Computed values

According to r2SCAN+D3(BJ), YHBr2 (P63/mmc) (remark: without LO-TO splitting) has a highest zone-center phonon of 1125 cm-1.
According to PBEsol, Ag4Al (Immm) (at 5 GPa) (remark: without LO-TO splitting) has a highest zone-center phonon of 240 cm-1.
According to rVV10, ordered InI0.5Br0.5 (P-1) (remark: without LO-TO splitting) has a highest zone-center phonon of 168 cm-1.
According to PBEsol, Mn2GeSe4 (I-42m) (remark: without LO-TO splitting) has a highest zone-center phonon of 255 cm-1.
According to r2SCAN, InGa2Al3Sb6 (P3m1) (-1% biaxial strain in the (11-20) plane) (remark: without LO-TO splitting) has a highest zone-center phonon of 334 cm-1.
At the rVV10 level, Bi2OS2 (P4/nmm) (+3% biaxial strain in the (110) plane) (remark: without LO-TO splitting) shows a highest zone-center phonon of 432 cm-1.
At the r2SCAN level, copper stannate (Pnma) (remark: without LO-TO splitting) shows a highest zone-center phonon of 696 cm-1.
At the PBEsol level, A15 V3Ga (Pm-3n) (remark: without LO-TO splitting) shows a highest zone-center phonon of 264 cm-1.
According to r2SCAN, CuHg2GaTe4 (I-42m) (remark: without LO-TO splitting) has a highest zone-center phonon of 188 cm-1.
According to MACE-MPA-0 (machine-learned potential), Mo3V (Cmcm) (remark: without LO-TO splitting) has a highest zone-center phonon of 279 cm-1.
According to r2SCAN, AlB2P3 (P3m1) (at 4 GPa) (remark: without LO-TO splitting) has a highest zone-center phonon of 779 cm-1.
At the SG4 level, ordered Cs0.5Rb0.5NaS (P4mm) (remark: without LO-TO splitting) shows a highest zone-center phonon of 219 cm-1.
According to HSE06, Hf4RhZn (P4/mmm) (+3% biaxial strain in the (001) plane) (remark: without LO-TO splitting) has a highest zone-center phonon of 173 cm-1.
According to PET-MAD-S 1.6 (machine-learned potential), SrMg2H6 (P-31m) (-0.75% biaxial strain in the (11-20) plane) (remark: without LO-TO splitting) has a highest zone-center phonon of 1363 cm-1.
According to AM05, BaAu2Sn2 (I4/mmm) (+4.5% shear strain between [110] and [001]) (remark: doubtful: it relaxed to a cell whose proportions differ from the given one's by over 8%; without LO-TO splitting) has a highest zone-center phonon of 140 cm-1.
At the PBEsol level, Ga2Al3P2Bi3 (R3m) (remark: without LO-TO splitting) shows a highest zone-center phonon of 340 cm-1.
According to HSE06, Ca2Cu2PAs (P-6m2) (remark: without LO-TO splitting) has a highest zone-center phonon of 261 cm-1.
According to PBEsol, ZrSi2CGe2 (Imm2) (remark: without LO-TO splitting) has a highest zone-center phonon of 819 cm-1.
At the HSE12 level, VFeP (P63/mmc) (remark: without LO-TO splitting) shows a highest zone-center phonon of 415 cm-1.
At the PET-MAD-S 1.6 (machine-learned potential) level, ordered AgGaS0.5Te1.5 (C2) (at 4.5 GPa) (remark: without LO-TO splitting) shows a highest zone-center phonon of 347 cm-1.
At the PBEsol level, potassium orthovanadate (I-42m) (-1% biaxial strain in the (001) plane) (remark: without LO-TO splitting) shows a highest zone-center phonon of 817 cm-1.
At the PET-OMAD-S (machine-learned potential) level, AgAu2In (P4/mmm) (remark: doubtful: it relaxed to a cell whose proportions differ from the given one's by over 8%; without LO-TO splitting) shows a highest zone-center phonon of 145 cm-1.
At the PBEsol level, Ca2SnSe2S (Imm2) (+2.25% biaxial strain in the (001) plane, other dimensions held) (remark: without LO-TO splitting) shows a highest zone-center phonon of 201 cm-1.
According to HSE06+D3, bismuth sulfochloride (P3m1) (remark: without LO-TO splitting) has a highest zone-center phonon of 270 cm-1.
According to MACE-MPA-0 (machine-learned potential), InRhTe2 (R-3m) (remark: without LO-TO splitting) has a highest zone-center phonon of 199 cm-1.
At the PET-OMat-S (machine-learned potential) level, Hf2CuPd (Fm-3m) (remark: without LO-TO splitting) shows a highest zone-center phonon of 129 cm-1.
According to r2SCAN, ordered ScSb0.2P0.8 (Immm) (remark: without LO-TO splitting) has a highest zone-center phonon of 340 cm-1.
At the vdW-DF-cx level, NaCuS (P63/mmc) (remark: without LO-TO splitting) shows a highest zone-center phonon of 286 cm-1.
According to PBEsol, Pb3SiGe4 (R3m) (remark: without LO-TO splitting) has a highest zone-center phonon of 403 cm-1.
According to LDA, La2MgZnN (P4/mmm) (at 4.5 GPa) (remark: without LO-TO splitting) has a highest zone-center phonon of 631 cm-1.
At the PBEsol level, KRb3Pd2H4 (Amm2) (remark: without LO-TO splitting) shows a highest zone-center phonon of 1703 cm-1.
According to SOGGA11, RbNbSe3 (Cmc21) (remark: doubtful: it relaxed to a cell whose proportions differ from the given one's by over 8%; without LO-TO splitting) has a highest zone-center phonon of 320 cm-1.